Simulation summary

TiN (titanium(III) nitride), (110) surface slab, about 9 Å thick, with hafnium in place of the outermost titanium / DFT (PBE) / mean distance to the closest neighbouring atom 2.104 Å / thickness d from the bottommost to the topmost atom 7.694 Å / separation between a replacement atom and the closest atom in the rest of the thin film 2.130 Å
In2Ga3AlAs6 [P3m1], Si substituting for Ga (site 3 of 3), 11.1% Si / DFT (PBEsol) / cell length a 4.114 Å / c-axis lattice parameter 20.12 Å / mean distance between the dopant and its 4 nearest neighbours 2.426 Å / relative change in mean atomic volume 0.093 %
hexagonal TaHfN2 [P-6m2, no. 187], neutral Hf_Ta center, 36-atom supercell, referenced to the pure elements / DFT (PBE) (remark: doubtful) / ΔEf -1.31 eV
LaSi2TaO8 [I-4m2] / MACE-MPA-0 (machine-learned potential) / incompressibility 179 GPa
orthorhombic AlIn2AsSb2 [Imm2, no. 44] / DFT (r2SCAN) / cell volume per atom 30.7 Å³ per atom
NbW3S7Se [Pm] / PBE+D3(BJ) / cell length a 5.558 Å / b lattice parameter 3.206 Å / c-axis lattice parameter 12.06 Å
ZrTiSi4 [Amm2], neutral Si vacancy (site 4 of 4), 30-atom cell, from the pure elements / DFT (r2SCAN) / ΔEf 1.48 eV
ilmenite-type ZnGeO3 [R-3], Ga substituting for Zn, 1 in 8 / PET-OMat-S+D3(BJ) (machine-learned potential) / substitution energy E_sub -0.04 eV
NiZnAs2Te2 [Pmn21] / DFT (PBEsol) / cell volume per atom 24.4 Å³ per atom
monoclinic BaPI [Cc, no. 9], (010) surface plane, 7.6 Å slab / DFT (r2SCAN) (remark: doubtful: the cells may differ in a second way, such as a distortion that only some of them made, so their differences needn't come from the stated change) / E_vac − E_VBM 4.39 eV
SnZnTe2 [R3m], sheet, 1 layer / PBE+D3(BJ) (remark: doubtful) / electron affinity χ 4.59 eV
orthorhombic barium titanium oxide, Cl_O center (next to 2 Ti), Cl doping level: 5.56% / WC / calculated largest gap near EF 1.762 eV / calculated E_LUMO − E_HOMO 0.000 eV [measured: undoped BaTiO3 (tetragonal, P4mm): band gap = 3.3 eV]